Formula	Symmetry	Case	Theory	Computed band gap Eg [eV]
Ti2NbCo4Ge4	Immm	-0.75% biaxial strain in the (010) plane	BEEF-vdW	0.00